Simulation summary

* HF-mediated Ge–Si bond scission in the SiGe model cluster GeH2(OH)-SiH3 in water, plus 3 explicit H2O, etchant conc. 1 M, proceeding associatively on a path other than the lowest found: LC-ωPBE-D3(BJ)/SMD//B3LYP-D4 (remark: this method missed its lab check; ωB97M-V's barriers for Ge and SiGe are far above those from measured etch rates) Gibbs free energy barrier at 25 °C (largest rise from the reactants or any preceding minimum) 165.9 kJ mol⁻¹
* the aqueous cleavage of the Si-Si bond of Si(GeH3)2(OH)-SiH3 (a cluster model of SiGe) by HF2⁻, 3 further explicit waters, etchant at 1 mol/L, an alternative to the lowest path found, associative path: ωB97M-V/SMD//B3LYP-D4 (remark: this method missed its lab check) Gibbs free energy barrier at 25 °C (largest rise from the reactants or any preceding minimum) 76.2 kJ mol⁻¹
* reaction of HF2⁻ with the SiGe oxide model cluster GeF3-OSiH3 in water that breaks the Ge–O bond, plus 3 explicit H2O, etchant conc. 1 M, proceeding associatively on a path other than the lowest found: ωB97M-V/SMD//B3LYP-D4 (remark: this method missed its lab check; rough, as a constrained structure stands in for a saddle) Gibbs free energy barrier at 25 °C (largest rise from the reactants or any preceding minimum) 47.5 kJ mol⁻¹
* attack of F⁻(aq) that cleaves the Hf–O linkage in Hf(OH)3–OSi(OH)3 (a molecular model of hafnium silicate), with 3 extra explicit water molecules and 1 M etchant, route where the new group first attaches to the metal: ωB97M-V/C-PCM//B3LYP-D4 (remark: this method missed its lab check; the metal has fewer neighbors than in many solids, so may react far more easily than its film; the metal may hold too few waters; ωB97M-V's barriers on metals are below measured ones; forms with a further bridge, which can be much lower, were left out) Gibbs free energy barrier at 25 °C (largest rise from the reactants or any preceding minimum) 61.4 kJ mol⁻¹, log₁₀(k_TST/s⁻¹) per bond (25 °C, [etchant] = 1 M) 2.0
* the aqueous oxidation of the Si-Si bond of Si(OH)-Si under the dimer of a nine-atom cage cut from Si(100) and capped with H (a cluster model of silicon) by peracetic acid, 3 further explicit waters, etchant at 1 mol/L, an alternative to the lowest path found, one-step oxidation: ωB97M-V/C-PCM//B3LYP-D4 (remark: this method missed its lab check) Gibbs free energy barrier at 25 °C (largest rise from the reactants or any preceding minimum) 98.7 kJ mol⁻¹
* the aqueous cleavage of the Si-Si bond of Si(OH)3-SiH3 (a cluster model of silicon) by water, 2 further explicit waters, in pure water, associative path: r²SCAN-D4/SMD//B3LYP-D4 (remark: this method missed its lab check) Gibbs free energy barrier at 25 °C (largest rise from the reactants or any preceding minimum) 88.0 kJ mol⁻¹, decadic logarithm of the Eyring–Polanyi rate per bond in s⁻¹ at 25 °C in neat water -2.6
* aqueous cleavage of the Ge-Ge bond of GeH3-GeH3 (a cluster model of germanium) by OH⁻, direct reaction in 1 M etchant without forming an adduct, 3 extra explicit solvent waters: LC-ωPBE-D3(BJ)/SMD//B3LYP-D4 (remark: this method missed its lab check; ωB97M-V's barriers for Ge and SiGe are far above those from measured etch rates) Gibbs free energy barrier at 25 °C (largest rise from the reactants or any preceding minimum) 114.1 kJ mol⁻¹, log₁₀(k_TST/s⁻¹) per bond (25 °C, [etchant] = 1 M) -7.2
* reaction of the H2F3⁻ anion with SiF3–OSi(OH)3 (model compound for SiO2) that cleaves the Si–O linkage in water, associative attack at 1 molar etchant, with 3 more water molecules included explicitly: LC-ωPBE-D3(BJ)/SMD//B3LYP-D4 (remark: this method missed its lab check) Gibbs free energy barrier at 25 °C (largest rise from the reactants or any preceding minimum) 21.2 kJ mol⁻¹, log₁₀(k_TST/s⁻¹) per bond (25 °C, [etchant] = 1 M) 9.1
* aqueous cleavage of the Si-H bond of Si(AsH2)(SiH3)(OH)-H (a cluster model of silicon with arsenic) by HF, associative attack at 1 molar etchant, with 3 more water molecules included explicitly: ωB97M-V/SMD//B3LYP-D4 (remark: this method missed its lab check) Gibbs free energy barrier at 25 °C (largest rise from the reactants or any preceding minimum) 67.0 kJ mol⁻¹, log₁₀(k_TST/s⁻¹) per bond (25 °C, [etchant] = 1 M) 1.1, log10 of the bimolecular Eyring rate constant per bond (L mol⁻¹ s⁻¹, 25 °C, dilute limit) 1.1
* oxidative attack of aqueous H2O2 on the Si–Ge bond of the Si(OSiH3)2(GeH3)-GeH3 cluster used to model SiGe below its native oxide, 1 M etchant, +3 explicit H2O, multi-step oxidation: r²SCAN-D4/SMD//B3LYP-D4 (remark: this method missed its lab check; ωB97M-V's barriers for Ge and SiGe are far above those from measured etch rates) Gibbs free energy barrier at 25 °C (largest rise from the reactants or any preceding minimum) 59.6 kJ mol⁻¹, log₁₀(k_TST/s⁻¹) per bond (25 °C, [etchant] = 1 M) 2.4
* the aqueous cleavage of the Si-N bond of Si(NHSiH3)2(NH2)-NH2 (a cluster model of silicon nitride) by HF with H3O⁺, 3 further explicit waters, etchant at 1 mol/L, its parts already together, a second alternative to the lowest path found, associative path: ωB97M-V/C-PCM//B3LYP-D4 (remark: this method missed its lab check; rough, as a constrained structure stands in for a saddle; ωB97M-V's Si-N barriers are far below those from measured etch rates) Gibbs free energy barrier at 25 °C (largest rise from the reactants or any preceding minimum) 32.9 kJ mol⁻¹
* the aqueous cleavage of the Sn-O bond of Sn(OH)3-OSi(OH)3 (a cluster model of a silicate of Sn) by HF2⁻, 3 further explicit waters, etchant at 1 mol/L, a path on which the metal first binds the new group: PBE0-D3(BJ)/SMD//B3LYP-D4 (remark: this method missed its lab check; the metal has fewer neighbors than in many solids, so may react far more easily than its film; the metal may hold too few waters; ωB97M-V's barriers on metals are below measured ones; forms with a further bridge, which can be much lower, were left out) Gibbs free energy barrier at 25 °C (largest rise from the reactants or any preceding minimum) 44.6 kJ mol⁻¹, log₁₀(k_TST/s⁻¹) per bond (25 °C, [etchant] = 1 M) 5.0
* the aqueous cleavage of the Al-As bond of AlCl2(H2O)-AsH2 (a cluster model of AlAs) by acid hydrolysis with H3O⁺, 3 further explicit waters, etchant at 1 mol/L, hydrolysis: PBE0-D3(BJ)/SMD//B3LYP-D4 (remark: this method missed its lab check; the metal has fewer neighbors than in many solids, so may react far more easily than its film; the metal may hold too few waters; ωB97M-V's barriers on metals are below measured ones) Gibbs free energy barrier at 25 °C (largest rise from the reactants or any preceding minimum) 28.5 kJ mol⁻¹, log₁₀(k_TST/s⁻¹) per bond (25 °C, [etchant] = 1 M) 7.8
* HF-mediated Si–O bond scission in the SiO2 model cluster Si(OH)3-OSi(OH)F2 in water, associative attack at 1 molar etchant, with 3 more water molecules included explicitly: ωB97M-V/SMD//B3LYP-D4 (remark: this method missed its lab check) Gibbs free energy barrier at 25 °C (largest rise from the reactants or any preceding minimum) 37.0 kJ mol⁻¹, log₁₀(k_TST/s⁻¹) per bond (25 °C, [etchant] = 1 M) 6.3, log10 of the bimolecular Eyring rate constant per bond (L mol⁻¹ s⁻¹, 25 °C, dilute limit) 6.3
* the aqueous cleavage of the Si-C bond of Si(CH2SiH3)F2-CH2SiH3 (a cluster model of SiC or SiCO) by HF, 3 further explicit waters, etchant at 1 mol/L, associative path: PBE0-D3(BJ)/SMD//B3LYP-D4 (remark: this method missed its lab check) Gibbs free energy barrier at 25 °C (largest rise from the reactants or any preceding minimum) 155.9 kJ mol⁻¹, log₁₀(k_TST/s⁻¹) per bond (25 °C, [etchant] = 1 M) -14.5
* the aqueous cleavage of the Ga-N bond of Ga(OH)2(H2O)-NH2 (a cluster model of GaN) by water, 3 further explicit waters, in pure water, hydrolysis: ωB97M-V/C-PCM//B3LYP-D4 (remark: this method missed its lab check; the metal has fewer neighbors than in many solids, so may react far more easily than its film; the metal may hold too few waters; ωB97M-V's barriers on metals are below measured ones) Gibbs free energy barrier at 25 °C (largest rise from the reactants or any preceding minimum) 39.5 kJ mol⁻¹, decadic logarithm of the Eyring–Polanyi rate per bond in s⁻¹ at 25 °C in neat water 5.9
* the aqueous cleavage of the B-O bond of B(OH)2-OPO(OH)2 (a cluster model of borophosphosilicate glass) by HF, 3 further explicit waters, etchant at 1 mol/L, associative path: LC-ωPBE-D3(BJ)/SMD//B3LYP-D4 (remark: this method missed its lab check) Gibbs free energy barrier at 25 °C (largest rise from the reactants or any preceding minimum) 29.4 kJ mol⁻¹, log₁₀(k_TST/s⁻¹) per bond (25 °C, [etchant] = 1 M) 7.6
* the aqueous cleavage of the Si-Sn bond of Si(OH)3-SnH3 (a cluster model of SiGeSn) by F⁻, 3 further explicit waters, etchant at 1 mol/L, associative path: r²SCAN-D4/SMD//B3LYP-D4 (remark: this method missed its lab check) Gibbs free energy barrier at 25 °C (largest rise from the reactants or any preceding minimum) 35.7 kJ mol⁻¹, log₁₀(k_TST/s⁻¹) per bond (25 °C, [etchant] = 1 M) 6.5
* aqueous reaction Si(NHSiH3)2(OH)-NHSiH3 + H2F3⁻ (Si–N scission, SiN_x cluster model), plus 3 explicit H2O, etchant conc. 1 M, proceeding associatively on a path other than the lowest found: LC-ωPBE-D3(BJ)/SMD//B3LYP-D4 (remark: this method missed its lab check; ωB97M-V's Si-N barriers are far below those from measured etch rates) Gibbs free energy barrier at 25 °C (largest rise from the reactants or any preceding minimum) 45.3 kJ mol⁻¹
* the aqueous cleavage of the Si-N bond of Si(NH2)3-N(SiH3)2 (a cluster model of silicon nitride) by HF2⁻, 3 further explicit waters, etchant at 1 mol/L, an alternative to the lowest path found, associative path: DLPNO-CCSD(T)/CBS//B3LYP-D4 plus ωB97M-V/SMD solvation (remark: this method missed its lab check; ωB97M-V's Si-N barriers are far below those from measured etch rates) Gibbs free energy barrier at 25 °C (largest rise from the reactants or any preceding minimum) 94.4 kJ mol⁻¹
* hydrolytic cleavage of the silicon–carbon bond of the low-k organosilicate model compound SiF3-CH3 by H3O⁺ in aqueous acid, associative attack at 1 molar etchant, with 6 more water molecules included explicitly: ωB97M-V/C-PCM//B3LYP-D4 (remark: this method missed its lab check; probably too high, as the hydronium must stay beside the bond) Gibbs free energy barrier at 25 °C (largest rise from the reactants or any preceding minimum) 169.2 kJ mol⁻¹, log₁₀(k_TST/s⁻¹) per bond (25 °C, [etchant] = 1 M) -16.9
* HCl-mediated Sc–O bond scission in the Sc2O3 model cluster Sc(OH)F(H2O)-OSc(OH)2(H2O) in water, via initial addition of the incoming ligand to the metal, 1 M etchant as a preformed complex, 3 added explicit waters: ωB97M-V/SMD//B3LYP-D4 (remark: this method missed its lab check; the metal has fewer neighbors than in many solids, so may react far more easily than its film; the metal may hold too few waters; ωB97M-V's barriers on metals are below measured ones; forms with a further bridge, which can be much lower, were left out) Gibbs free energy barrier at 25 °C (largest rise from the reactants or any preceding minimum) 61.1 kJ mol⁻¹, lg(k/s⁻¹) per bond from Eyring theory at 25 °C and c(preassociated etchant) = 1 mol/L 2.1
* Zr–O bond cleavage in Zr(OH)3-OZr(OH)3 (a cluster model of ZrO2) by H2O2 in aqueous solution with the reagent's O–O bond left intact, extra explicit H2O: 3, etchant: 1 mol/L, path: alternative to lowest found, mechanism: metal binds incoming group first: PBE0-D3(BJ)/SMD//B3LYP-D4 (remark: this method missed its lab check; the metal has fewer neighbors than in many solids, so may react far more easily than its film; the metal may hold too few waters; ωB97M-V's barriers on metals are below measured ones; forms with a further bridge, which can be much lower, were left out) Gibbs free energy barrier at 25 °C (largest rise from the reactants or any preceding minimum) 64.8 kJ mol⁻¹
* the aqueous cleavage of the Si-Si bond of Si(SiH3)2(OH)-SiH3 (a cluster model of silicon) by HF with HCl, 3 further explicit waters, etchant at 1 mol/L, its parts already together, an alternative to the lowest path found, direct path with no adduct: PBE0-D3(BJ)/SMD//B3LYP-D4 (remark: this method missed its lab check) Gibbs free energy barrier at 25 °C (largest rise from the reactants or any preceding minimum) 131.0 kJ mol⁻¹
* the aqueous cleavage of the Zr-O bond of Zr(OH)2F-OZr(OH)3 (a cluster model of ZrO2) by F⁻, 3 further explicit waters, etchant at 1 mol/L, a path on which the metal first binds the new group: LC-ωPBE-D3(BJ)/SMD//B3LYP-D4 (remark: this method missed its lab check; the metal has fewer neighbors than in many solids, so may react far more easily than its film; the metal may hold too few waters; ωB97M-V's barriers on metals are below measured ones; forms with a further bridge, which can be much lower, were left out) Gibbs free energy barrier at 25 °C (largest rise from the reactants or any preceding minimum) 57.5 kJ mol⁻¹, log₁₀(k_TST/s⁻¹) per bond (25 °C, [etchant] = 1 M) 2.7
* HF-induced Ge–H bond breaking in the SiGe model cluster Ge(SiH3)2(OH)–H in water, associative attack at 1 molar etchant, with 3 more water molecules included explicitly: r²SCAN-D4/SMD//B3LYP-D4 (remark: this method missed its lab check; ωB97M-V's barriers for Ge and SiGe are far above those from measured etch rates) Gibbs free energy barrier at 25 °C (largest rise from the reactants or any preceding minimum) 104.7 kJ mol⁻¹, log₁₀(k_TST/s⁻¹) per bond (25 °C, [etchant] = 1 M) -5.5
* water attack in the aqueous phase that breaks the Si–Si bond of SiH2-Si on a (100)-type edge of a ten-atom silicon cage passivated with hydrogen, alternative associative route rather than the lowest found, in neat water with 3 additional explicit waters: PBE0-D3(BJ)/SMD//B3LYP-D4 (remark: this method missed its lab check; rough, as a constrained structure stands in for a saddle) Gibbs free energy barrier at 25 °C (largest rise from the reactants or any preceding minimum) 129.8 kJ mol⁻¹
* aqueous-phase reaction of HF with Si(OH)3-SiH3 (Si cluster model) that breaks the Si-Si bond, no further explicit waters, etchant at 1 mol/L, direct path with no adduct: DLPNO-CCSD(T)/CBS//B3LYP-D4 plus ωB97M-V/SMD solvation (remark: this method missed its lab check) Gibbs free energy barrier at 25 °C (largest rise from the reactants or any preceding minimum) 177.5 kJ mol⁻¹, log₁₀(k_TST/s⁻¹) per bond (25 °C, [etchant] = 1 M) -18.3
* Si–Si bond rupture on H₂O attack in aqueous medium (silicon represented by the cluster SiH(SiH3)F–SiH3), alternative associative route rather than the lowest found, in neat water with 3 additional explicit waters: LC-ωPBE-D3(BJ)/SMD//B3LYP-D4 (remark: this method missed its lab check) Gibbs free energy barrier at 25 °C (largest rise from the reactants or any preceding minimum) 108.9 kJ mol⁻¹
* hydrolysis of the Ge-Ge bond in GeH2(GeH3)-GeH3 (a cluster model of germanium) in aqueous solution, 3 additional explicit water molecules, pure water, direct pathway without an adduct: r²SCAN-D4/SMD//B3LYP-D4 (remark: this method missed its lab check; rough, as its top isn't a saddle; ωB97M-V's barriers for Ge and SiGe are far above those from measured etch rates) Gibbs free energy barrier at 25 °C (largest rise from the reactants or any preceding minimum) 170.7 kJ mol⁻¹, decadic logarithm of the Eyring–Polanyi rate per bond in s⁻¹ at 25 °C in neat water -17.1
* aqueous cleavage of the B-O bond of [B(OH)2(OOH)-OH]⁻ by H2O2 (keeping its O-O bond), 3 further explicit waters, etchant at 1 mol/L, an alternative to the lowest path found, dissociative path: DLPNO-CCSD(T)/CBS//B3LYP-D4 plus ωB97M-V/SMD solvation (remark: this method missed its lab check) Gibbs free energy barrier at 25 °C (largest rise from the reactants or any preceding minimum) 76.9 kJ mol⁻¹
* aqueous cleavage of the Sn-O bond of Sn(OH)3-OGa(OH)2(H2O) (a cluster model of an oxide of In, Ga, Zn or Sn, such as IGZO or ITO) by HCl, via initial addition of the incoming ligand to the metal, 1 M etchant as a preformed complex, 3 added explicit waters: ωB97M-V/SMD//B3LYP-D4 (remark: this method missed its lab check; the metal has fewer neighbors than in many solids, so may react far more easily than its film; the metal may hold too few waters; ωB97M-V's barriers on metals are below measured ones; forms with a further bridge, which can be much lower, were left out) Gibbs free energy barrier at 25 °C (largest rise from the reactants or any preceding minimum) 51.8 kJ mol⁻¹, lg(k/s⁻¹) per bond from Eyring theory at 25 °C and c(preassociated etchant) = 1 mol/L 3.7